{"compound": "OH-terminated amorphous SiO2 (4.1 OH nm⁻²)", "system": "reaction O-H* + HfCl4 → O-HfCl3* + HCl at a full inhibitor layer of trimethoxy(phenyl)silane (bound by SiPh(OMe)3 + H* → SiC8H11O2* + CH4O; 2.1 per nm²), less one molecule per cell,, supercell area 1.45 nm², p_gas = 10 Pa", "method": "transition-state theory on optB88-vdW//r2SCAN+rVV10", "remark": "not checked against measurements; one patch of a glass that a learned potential made; the reference layer relaxed to a lower form; the slab has a lower form; with estimated vibrations", "Arrhenius activation energy Ea with the adsorbed state as initial state, T = 250 °C [eV]": 0.67, "common logarithm of the forward reaction rate coefficient (per second, from the adsorbed state) at 250 °C": 6.7, "common logarithm of the rate coefficient for the reverse process (per second) at 250 °C": 10.5, "Arrhenius activation energy of the gaseous product's desorption step, 250 °C [eV]": 0.35, "log10[k_des(product) (s⁻¹)] at 250 °C": 12.3, "log10 of the reactive sticking coefficient at 250 °C": 0.0}
{"compound": "OH-terminated amorphous HfO2 (6.7 OH nm⁻²)", "system": "reaction O-H* + HfCp2Me2 → O-Hf(C5H5)2Me* + CH4 (HfCp2Me2 = bis(cyclopentadienyl)dimethylhafnium) at a full inhibitor layer of bis(dimethylamino)dimethylsilane (bound by SiMe2(NMe2)2 + H* → SiC4H12N* + C2H7N; 1.7 per nm²), less one molecule per cell,, supercell area 1.19 nm², p_gas = 10 Pa", "method": "transition-state theory on HSE06-D3(BJ)//r2SCAN+rVV10", "remark": "not checked against measurements; one patch of a glass that a learned potential made; with estimated vibrations", "Arrhenius activation energy Ea with the adsorbed state as initial state, T = 250 °C [eV]": 1.13, "common logarithm of the forward reaction rate coefficient (per second, from the adsorbed state) at 250 °C": -0.1, "common logarithm of the rate coefficient for the reverse process (per second) at 250 °C": -12.5, "Arrhenius activation energy of the gaseous product's desorption step, 250 °C [eV]": 0.17, "log10[k_des(product) (s⁻¹)] at 250 °C": 11.3, "log10 of the reactive sticking coefficient at 250 °C": -5.1}
{"compound": "bare C54-TiSi2(001)", "system": "reaction butanal → C4H7O* + H* (by C-H scission), 1.57 nm² cell, gas at 10 Pa", "method": "transition-state theory on r2SCAN+rVV10", "remark": "this method missed its lab check on sticking probabilities; other bonds change too; the adsorbed molecule has a nearly broken bond; the slab has a lower form", "Arrhenius activation energy Ea with the adsorbed state as initial state, T = 250 °C [eV]": 0.67, "log10 of the prefactor of the reaction from the adsorbed state in s⁻¹ at 250 °C": 12.4, "common logarithm of the forward reaction rate coefficient (per second, from the adsorbed state) at 250 °C": 5.9}
{"compound": "hydroxylated monoclinic ZrO2(-111), with 4.5 bridging OH per nm²", "system": "reaction O-H* + SiMe3(NMe2) → O-SiMe3* + HNMe2 (SiMe3(NMe2) = (dimethylamino)trimethylsilane), 1.33 nm² cell, gas at 10 Pa", "method": "transition-state theory on HSE06-D3(BJ)//r2SCAN+rVV10", "remark": "r2SCAN+rVV10 missed its lab check on sticking probabilities; includes a rearrangement of the surface", "Arrhenius activation energy Ea with the adsorbed state as initial state, T = 250 °C [eV]": 0.97, "common logarithm of the forward reaction rate coefficient (per second, from the adsorbed state) at 250 °C": 2.8}
{"compound": "bare W(110)", "system": "reaction MoO2(acac)2 → C10H13MoO6* + H* (by C-H scission; MoO2(acac)2 = bis(acetylacetonato)dioxomolybdenum) at a full inhibitor layer of aniline (bound by aniline → C6H6N* + ½ H2; 2.0 per nm²), less one molecule per cell,, 1.48 nm² cell, gas at 10 Pa", "method": "transition-state theory on r2SCAN+rVV10", "remark": "not checked against measurements; with estimated vibrations", "Arrhenius activation energy Ea with the adsorbed state as initial state, T = 250 °C [eV]": 0.25, "log10 of the prefactor of the reaction from the adsorbed state in s⁻¹ at 250 °C": 13.1, "common logarithm of the forward reaction rate coefficient (per second, from the adsorbed state) at 250 °C": 10.6, "common logarithm of the rate coefficient for the reverse process (per second) at 250 °C": 4.1, "log10 of the reactive sticking coefficient at 250 °C": 0.0}
{"compound": "pristine Mo(110)", "system": "reaction [CH3O3S]* + Mo(CO)6 → [CH3O3S]Mo(CO)5* + CO at a full inhibitor layer of methanesulfonic acid (bound by MeSO3H → CH3SO3* + ½ H2; 5.9 per nm²), supercell area 1.54 nm², p_gas = 10 Pa", "method": "transition-state theory on rev-vdW-DF2//r2SCAN+rVV10", "remark": "not checked against measurements; with estimated vibrations", "Arrhenius activation energy Ea with the adsorbed state as initial state, T = 250 °C [eV]": 1.29, "common logarithm of the forward reaction rate coefficient (per second, from the adsorbed state) at 250 °C": -3.5, "common logarithm of the rate coefficient for the reverse process (per second) at 250 °C": 5.4, "log10 of the reactive sticking coefficient at 250 °C": -17.3}
{"compound": "pristine Ru(0001)", "system": "reaction Hf(MeCp)2Me(OMe) → C14H19HfO* + H* (by C-H scission; Hf(MeCp)2Me(OMe) = methoxo(methyl)bis(methylcyclopentadienyl)hafnium) at a full inhibitor layer of pyridine (bound by pyridine → pyridine*; 2.5 per nm²), less one molecule per cell,, supercell area 1.57 nm², p_gas = 10 Pa", "method": "transition-state theory on rev-vdW-DF2//r2SCAN+rVV10", "remark": "not checked against measurements; an unconfirmed saddle; with estimated vibrations", "Arrhenius activation energy Ea with the adsorbed state as initial state, T = 250 °C [eV]": 0.27, "common logarithm of the forward reaction rate coefficient (per second, from the adsorbed state) at 250 °C": 10.5, "common logarithm of the rate coefficient for the reverse process (per second) at 250 °C": 5.2, "log10 of the reactive sticking coefficient at 250 °C": 0.0}
{"compound": "pristine Cu(111)", "system": "reaction Ru(tmm)(CO)3 → Ru(CO)3* + tmm* (Ru(tmm)(CO)3 = tricarbonyl(trimethylenemethane)ruthenium) at a full inhibitor layer of butylamine (bound by BuNH2 → C4H10N* + ½ H2; 6.1 per nm²), supercell area 1.48 nm², p_gas = 10 Pa", "method": "transition-state theory on r2SCAN+rVV10", "remark": "not checked against measurements; a surface atom is drawn up, over an unknown barrier; from a constrained structure, not a true saddle; its electronic state is in doubt; with estimated vibrations", "Arrhenius activation energy Ea with the adsorbed state as initial state, T = 250 °C [eV]": 3.45, "log10 of the prefactor of the reaction from the adsorbed state in s⁻¹ at 250 °C": 13.3, "common logarithm of the forward reaction rate coefficient (per second, from the adsorbed state) at 250 °C": -19.9, "log10 of the reactive sticking coefficient at 250 °C": -35.5}
{"compound": "W native oxide, modeled as a-WO3 with 4.1 OH/nm²", "system": "reaction O-H* + Ru(EtCp)2 → O-Ru(EtCp)* + EtCpH (Ru(EtCp)2 = bis(ethylcyclopentadienyl)ruthenium) at a full inhibitor layer of acetic acid (bound by AcOH + OH* → C2H3O2* + H2O; 3.4 per nm²), supercell area 1.46 nm², p_gas = 10 Pa", "method": "transition-state theory on r2SCAN+rVV10", "remark": "not checked against measurements; from a constrained structure, not a true saddle; one patch of a glass that a learned potential made; with estimated vibrations", "Arrhenius activation energy Ea with the adsorbed state as initial state, T = 250 °C [eV]": 2.98, "log10 of the prefactor of the reaction from the adsorbed state in s⁻¹ at 250 °C": 13.2, "common logarithm of the forward reaction rate coefficient (per second, from the adsorbed state) at 250 °C": -15.5, "common logarithm of the rate coefficient for the reverse process (per second) at 250 °C": -1.4, "log10 of the reactive sticking coefficient at 250 °C": -26.2}
{"compound": "bare TiN(100)", "system": "reaction Mo(C6H6)2 → C12H11Mo* + H* (by C-H scission, on the surface's metal atoms) at a full inhibitor layer of bis(dimethylamino)dimethylsilane (bound by SiMe2(NMe2)2 → SiC4H12N* + C2H6N*; 1.1 per nm²), 1.78 nm² cell, gas at 10 Pa", "method": "transition-state theory on rev-vdW-DF2//r2SCAN+rVV10", "remark": "not checked against measurements; from a constrained structure, not a true saddle; its electronic state is in doubt; with estimated vibrations", "Arrhenius activation energy Ea with the adsorbed state as initial state, T = 250 °C [eV]": 1.93, "common logarithm of the forward reaction rate coefficient (per second, from the adsorbed state) at 250 °C": -5.8}
{"compound": "OH-terminated amorphous TiO2 (4.1 OH nm⁻²)", "system": "reaction O-H* + TiCl4 → O-TiCl3* + HCl at a full inhibitor layer of bis(dimethylamino)dimethylsilane (bound by SiMe2(NMe2)2 + H* → SiC4H12N* + C2H7N; 2.0 per nm²), less one molecule per cell,, supercell area 1.46 nm², p_gas = 10 Pa", "method": "transition-state theory on rev-vdW-DF2//r2SCAN+rVV10", "remark": "not checked against measurements; one patch of a glass that a learned potential made; with estimated vibrations", "Arrhenius activation energy Ea with the adsorbed state as initial state, T = 250 °C [eV]": 0.53, "common logarithm of the forward reaction rate coefficient (per second, from the adsorbed state) at 250 °C": 8.0, "common logarithm of the rate coefficient for the reverse process (per second) at 250 °C": 7.8, "Arrhenius activation energy of the gaseous product's desorption step, 250 °C [eV]": 0.35, "log10[k_des(product) (s⁻¹)] at 250 °C": 11.9, "log10 of the reactive sticking coefficient at 250 °C": -1.1}
{"compound": "OH-terminated amorphous Al2O3 (7.2 OH nm⁻²)", "system": "reaction [C6H5N]H* + Hf(NMe2)4 → [C6H5N]Hf(NMe2)3* + HNMe2 (Hf(NMe2)4 = tetrakis(dimethylamido)hafnium) at a full inhibitor layer of aniline (bound by aniline + OH* → C6H6N* + H2O; 4.5 per nm²), less one molecule per cell,, supercell area 1.11 nm², p_gas = 10 Pa", "method": "transition-state theory on optB88-vdW//r2SCAN+rVV10", "remark": "not checked against measurements; one patch of a glass that a learned potential made; the slab has a lower form; with estimated vibrations", "Arrhenius activation energy Ea with the adsorbed state as initial state, T = 250 °C [eV]": 1.77, "common logarithm of the forward reaction rate coefficient (per second, from the adsorbed state) at 250 °C": -8.2, "common logarithm of the rate coefficient for the reverse process (per second) at 250 °C": 9.7, "log10 of the reactive sticking coefficient at 250 °C": -18.7}